With HSE06 on r2SCAN geometries, we obtain for an O atom (bonded to 2 In, 1 Ga and 1 Zn; 3.08 Å from the defect) at an O vacancy holding two H (charge +2; as one H on metal and a hydroxyl; the missing O was bonded to 2 Ga and 1 Zn; nearest metals Ga at 1.8 Å, Ga at 1.9 Å, Zn at 2.5 Å, Zn at 3.9 Å and Ga at 3.9 Å) in amorphous InGaZnO4 (remark: such values missed their lab check; a learned potential made the glass) a ¹⁷O quadrupole coupling C_Q (eQV_zz/h) of 2.81 MHz.